Crystal, Space group, Case, Theory, DOS within ~0.4 eV of E_F [states/eV per atom]
CaLa2Pt2, P4/mbm, "neutral Pt vacancy (VPt), 30-atom cell", r²SCAN, 0.833